{"compound": "NbI2Br2", "space_group": "Immm", "system": "(001) slab", "method": "r²SCAN+rVV10", "γ_surf [J m⁻²]": 0.16}
{"compound": "Zr4Ga2S", "space_group": "C2/m", "system": "(31-1) surface", "method": "r²SCAN", "γ_surf [J m⁻²]": 1.40}
{"compound": "Mn3Co4Si", "space_group": "R-3m", "system": "(01-18) slab", "method": "r²SCAN", "γ_surf [J m⁻²]": 2.43}
{"compound": "HfZnAl2", "space_group": "P4/mmm", "system": "(101) slab", "method": "r²SCAN", "γ_surf [J m⁻²]": 1.88}